Calculated properties

With DFT (r2SCAN), we obtain for LaIrGeN (100) (space group P4/nmm) (8.1 Å thick film) a surface energy of 1.3 J m⁻².
Calculations on a neutral germanium vacancy (V_Ge) (site 4 of 6) in SnGe11 (space group P-4m2) (24-site supercell, μ_Ge at the Ge-rich limit) with BEEF-vdW (remark: doubtful: it includes the strain energy of another functional's geometry) yield an E_form of 2.0 eV.